With r2SCAN (relaxing), we obtain for a Σ19(331) grain boundary in Cu with substitutional S at the loose site (2-fold supercell) a segregation energy per defect of -0.742 eV and an excess volume of 0.793 angstrom.

Calculations on a (11-23) grain boundary in Ru with S for its roomy atom and its tight atom taken out with PET-MAD (a learned potential) yield a segregation energy per defect of -1.24 eV, an interfacial energy of the grain boundary of 1.49 J/m² and an excess volume of 0.885 angstrom.

Calculations on a Σ3(111) grain boundary in Cu with its tight atom taken out, in a 2-fold cell with PET-MAD (a learned potential) yield a segregation energy per defect of -0.141 eV and an excess volume of 0.655 angstrom.

Calculations on a Σ27(115) copper grain boundary with carbon segregated to interstitial position 1 in a cell 4 times the base size with PET-MAD (a learned potential) yield a segregation energy per defect of -0.746 eV, an interfacial energy of the grain boundary of 0.599 J/m² and an excess volume of 0.217 angstrom.